Simulation summary

compound, symmetry, theory, result
trigonal ZnSr3Sb2O9, P-3m1, r2SCAN shifted to the HSE06 gap, refractive index perpendicular to the c axis at 589 nm 1.97; nc(589 nm) 1.99
rhombohedral AlZnAg2La4, R-3m, r2SCAN, saturation magnetization 0.042 T; degree of spin polarisation at the Fermi energy 33 %
orthorhombic CuIrRhZr, Pmmm, r2SCAN, shortest Ir–Cu bond length 2.72 Å; shortest Zr–Rh bond length 2.72 Å
ScRh4Sn6, I-42m, r2SCAN, Re(ε) at 633 nm 14; imaginary part of the dielectric function at 633 nm 18